## Si, nitrogen interstitial (N_i), charge 0, spin 1/2, about Cs symmetry, nucleus: Si with 4 Si at 2.37 to 2.46 Å, 3.29 Å from the atom with the most spin
r2SCAN on HSE06 geometries results
remark: the isotropic part lacks core polarization
²⁹Si Fermi contact term: -93.6 MHz
²⁹Si dipolar hyperfine coupling T (A∥ = a_iso + 2T): 4.45 MHz